Computed values

[rMS-RPBEl] InAg6Al (P4/mmm): average volume per atom = 17 Å³/atom
[BLYP] Au2AgZn (P4/mmm): average volume per atom = 18 Å³/atom